Computed values

Within HSE06, hexagonal Sr2LiAsSe (P6_3/mmc) is found to have a calculated bandgap of 2.03 eV.
Within DD-r2SCANH with spin-orbit coupling, monoclinic CuBa10B5N12 (C2/m) is found to have a calculated bandgap of 2.61 eV.